First-principles data

CaAu₂Al (Pnma, orthorhombic) by r²SCAN => upper band edge of the filled d manifold -3.91 eV
Au (gold) by r²SCAN => upper band edge of the filled d manifold -2.28 eV